DFT results

compound; symmetry; case; method; remark; result; lab value
Fe2Co (0 1 0) surface; Fmmm; 6.0 Å slab; AM05; -; electron work function 4.63 eV; -
FeMoSi2 (0 0 1) surface; P2_1; 9.4 Å slab; DFT-r2SCAN; doubtful: it includes the strain energy of another functional's geometry; surface energy σ 2.27 J m⁻²; -
PdPb2Sn2; P2/c; (100) surface, 6.0 Å film; DFT-PBEsol; -; calculated band gap 0.00 eV; -
ordered Ta0.5Nb0.5Al3; P4/mmm; neutral vacancy on the Al sublattice (V(Al)) (next to 8 Al, 2 Nb and 2 Ta), 32-atom simulation cell; DFT-PBEsol; -; DOS within ~0.4 eV of E_F 0.323 states/eV per atom; -
ordered Sc0.6In0.2Ga0.2N; Cm; substitutional Zr impurity at the Sc site (Zr(Sc)) (site 3 of 3), sublattice concentration 1/9; PET-MAD-S 1.6 (machine-learned potential); -; substitutional energy 0.13 eV; -
Ga2NAs (11-20) surface; P3m1; 7.3 Å slab; PET-MAD-S 1.6 (machine-learned potential); -; surface energy σ 0.13 J m⁻²; -
Mo3SSe5; Cm; ultrathin sheet, 3L; optB88-vdW; doubtful; electron affinity χ 4.03 eV; -
zinc-blende AlAs; F-43m; -; DFT-PBEsol; -; "unit-cell parameter a 5.685 Å; mass per unit volume 3.684 g/cm3; mean nearest-neighbour distance 2.462 Å; average nearest-neighbor distance around Al (CN = 4) 2.462 Å"; a = 5.661 Å (zincblende, 298 K), density 3.76 g/cm³ (zincblende)
CaCu2Si2 (1 0 0) surface; I4/mmm; 8.1 Å slab; DFT-r2SCAN; -; electron work function 4.17 eV; -
lithium hydride (LiH); Fm-3m; (1 1 0) surface, 9.8 Å slab; PBE+D4; -; ionisation energy 4.25 eV; -
HgTiN2 (11-20) surface; P3m1; 3.4 Å slab; AM05; -; calculated band gap 1.63 eV; -
ordered Sn0.25Ge0.75O2; C2/m; -; rigid-ion Morse (force field); -; cell volume per atom 10.0 Å3/atom; -
ordered Sn0.25Si0.75 (1 1 0) surface; C2/m; 11.6-Å-thick slab passivated with hydrogen; DFT-r2SCAN; -; excess energy per unit surface area vs. the bulk and free H2 molecules 0.252 J m⁻²; -
ordered Al0.5Ga1.5CO; Pm; -; r²SCAN+D3(BJ); -; DOS within ~0.4 eV of E_F 0.094 states/eV per atom; -
InGaS2; R3m; neutral Ga-on-In antisite, 28-atom cell; HSE06@PBE; -; "calculated maximum bandgap in the neighbourhood of the Fermi energy 1.755 eV; calculated energy of the lowest unoccupied state relative to the highest occupied state 1.755 eV"; -
In2AlP2As (0 1 0) surface; Cm; 6.2 Å slab; SevenNet-l3i5+D3(BJ) (machine-learned potential); -; surface energy σ 0.86 J m⁻²; -
Mn2NiO3 (10-10) surface; P-3m1; 5.3 Å slab; DFT-PBEsol; -; "DOS within ~0.2 eV of E_F 0.503 states/eV per atom; electron spin polarization in an energy window around E_F 35.13 %"; -
rutile rhodium dioxide (1 1 0) surface; -; 6.3 Å slab; r²SCAN+rVV10; -; DOS within ~0.2 eV of E_F 0.734 states/eV per atom; -
ordered Al4.5In1.5S7; Pm; -; DFT-r2SCAN; doubtful: it includes the strain energy of another functional's geometry; ΔH_f -0.90 eV/atom; -
Mo3Ni (1 1 1) surface; Pm-3m; 4.4 Å slab; EAM (force field); -; surface energy σ 1.71 J m⁻²; -
HfTa7C5; R3m; -; MACE-MPA-0 (machine-learned potential); -; bulk modulus 257 GPa; -
AlAg; P4/mmm; -; DFT-r2SCAN; -; DOS within ~0.4 eV of E_F 0.294 states/eV per atom; -
V12CdHgGe2; Fm-3; -; PET-OMAD-S (machine-learned potential); -; cell volume per atom 13.8 Å3/atom; -
Zr4CN3; Pm-3m; -; DFT-r2SCAN; -; "Voigt–Reuss–Hill shear modulus 167.6 GPa; Young's modulus (Voigt–Reuss–Hill average) 412.7 GPa; energy of mixing ΔE_mix (reference states: ZrN and ZrC, both in space group Fm-3m) -32.65 meV per atom; VRH Poisson's ratio 0.232; longitudinal sound velocity v_l (polycrystalline) 8.239 km/s; transverse wave speed c_T in a polycrystalline solid 4.869 km/s"; -